Calculations on gas-phase bond cleavage in GeOF2⁻ yielding GeF2 + O⁻ with ωB97M-V//ωB97X-D3(BJ) (remark: not checked against measurements; unsure, as CCSD(T) disagrees) yield a ΔE_diss(0 K) of 3.79 eV.
With ωB97M-V//ωB97X-D3(BJ), we obtain for the gas-phase dissociation MnF4⁻ → MnF3 + F⁻ (remark: not checked against measurements) a ΔE_diss(0 K) of 4.14 eV.
Calculations on the gas-phase dissociation Sb(OMe)2⁺ → Sb(OMe) + OCH3⁺ (rearranged) with ωB97M-V//ωB97X-D3(BJ) (remark: not checked against measurements) yield a ΔE_diss(0 K) of 2.99 eV.
With ωB97M-V//ωB97X-D3(BJ), we obtain for the gas-phase dissociation RuCl2Br2⁺ → RuCl2Br + Br⁺ (remark: not checked against measurements) a ΔE_diss(0 K) of 4.01 eV.
With ωB97M-V//ωB97X-D3(BJ), we obtain for the gas-phase dissociation ZnCl(iPr-amd)⁻ → Zn(iPr-amd) + Cl⁻ (iPr-amd: N,N'-diisopropylacetamidinato) (remark: not checked against measurements) a ΔE_diss(0 K) of 1.29 eV.
With ωB97M-V//ωB97X-D3(BJ), we obtain for the gas-phase dissociation ZrF4(NCMe)⁺ (rearranged) → ZrF4⁺ + MeCN (NCMe: acetonitrile) (remark: not checked against measurements) a ΔE_diss(0 K) of 3.54 eV.
Calculations on the dissociation of gas-phase GeHCl2⁺ into GeCl2⁺ and H with ωB97M-V//ωB97X-D3(BJ) (remark: not checked against measurements) yield a ΔE_diss(0 K) of 3.20 eV.
Calculations on gas-phase elimination of the OH⁻ anion from TeO2(OH)⁻ to leave TeO2 with ωB97M-V//ωB97X-D3(BJ) (remark: not checked against measurements) yield a ΔE_diss(0 K) of 3.94 eV.
Calculations on the gas-phase dissociation MoO2(Me-amd)2⁺ → MoO(Me-amd)2⁺ + O (Me-amd: N,N'-dimethylacetamidinato) with ωB97M-V//ωB97X-D3(BJ) (remark: not checked against measurements) yield a ΔE_diss(0 K) of 3.16 eV.
Calculations on the gas-phase dissociation RhCp(CO)(CNMe)⁻ → RhCp(CNMe)⁻ + CO (CNMe: methyl isocyanide) with ωB97M-V//ωB97X-D3(BJ) (remark: not checked against measurements) yield a ΔE_diss(0 K) of 1.21 eV.
Calculations on the gas-phase dissociation GeCl3(OtBu)⁻ → GeCl3⁻ + OtBu with ωB97M-V//ωB97X-D3(BJ) (remark: not checked against measurements) yield a ΔE_diss(0 K) of 1.38 eV.
Calculations on the gas-phase dissociation Ru(PMe3)⁺ → Ru⁺ + PMe3 with ωB97M-V//ωB97X-D3(BJ) (remark: not checked against measurements; an atom's spin-orbit lowering may be too small) yield a ΔE_diss(0 K) of 2.85 eV.
Calculations on the gas-phase dissociation GaMe2(SiMe3)⁻ → GaMe(SiMe3) + CH3⁻ with ωB97M-V//ωB97X-D3(BJ) (remark: not checked against measurements) yield a ΔE_diss(0 K) of 3.23 eV.
Calculations on the gas-phase dissociation Zn(OH)(hfac)⁻ → Zn(hfac)⁻ + OH (hfac: hexafluoroacetylacetonato) with ωB97M-V//ωB97X-D3(BJ) (remark: not checked against measurements) yield a ΔE_diss(0 K) of 3.72 eV.
Calculations on the gas-phase reaction NbO2(OH)⁻ → NbO2⁻ + OH with ωB97M-V//ωB97X-D3(BJ) (remark: not checked against measurements; spin-contaminated) yield a ΔE_diss(0 K) of 5.24 eV.
Calculations on the gas-phase dissociation SiF(OMe)3⁺ → SiF(OMe)2 + OCH3⁺ (rearranged) with ωB97M-V//ωB97X-D3(BJ) (remark: not checked against measurements) yield a ΔE_diss(0 K) of 2.51 eV.
With ωB97M-V//ωB97X-D3(BJ), we obtain for the gas-phase dissociation Sn(OH)(Me-amd)⁻ (rearranged) → Sn(Me-amd)⁻ (rearranged) + OH (Me-amd: N,N'-dimethylacetamidinato) (remark: not checked against measurements; a ground state's spin is unsure) a ΔE_diss(0 K) of 4.09 eV.
With ωB97M-V//ωB97X-D3(BJ), we obtain for the gas-phase dissociation HfF3(NMe2)⁻ → HfF3⁻ + NMe2 (remark: not checked against measurements) a ΔE_diss(0 K) of 2.94 eV.
Calculations on the gas-phase dissociation AlMe2(OiPr)⁺ → AlMe(OiPr)⁺ + CH3 with ωB97M-V//ωB97X-D3(BJ) (remark: not checked against measurements) yield a ΔE_diss(0 K) of 0.81 eV.
Calculations on cleavage of the free Mn(OH) cation into Mn⁺ and a neutral OH fragment with ωB97M-V//ωB97X-D3(BJ) (remark: not checked against measurements) yield a ΔE_diss(0 K) of 3.30 eV.
Calculations on the gas-phase reaction HfF4(NH3)⁻ (weakly bound complex) → HfF3(NH3)⁻ + F with ωB97M-V//ωB97X-D3(BJ) (remark: not checked against measurements; the ion is at best metastable; a dipole-bound anion wouldn't show in this basis) yield a ΔE_diss(0 K) of 5.99 eV.
With ωB97M-V//ωB97X-D3(BJ), we obtain for the gas-phase dissociation Zr(MeCp)Me(OMe)⁻ → Zr(MeCp)Me + OCH3⁻ (remark: not checked against measurements) a ΔE_diss(0 K) of 3.83 eV.
With ωB97M-V//ωB97X-D3(BJ), we obtain for the gas-phase dissociation Cu(allyl)⁻ (rearranged) → Cu⁻ + allyl (remark: not checked against measurements) a ΔE_diss(0 K) of 1.29 eV.
With ωB97M-V//ωB97X-D3(BJ), we obtain for the gas-phase dissociation SnMe2(SiH3)⁻ → SnMe2 + SiH3⁻ (remark: not checked against measurements) a ΔE_diss(0 K) of 2.11 eV.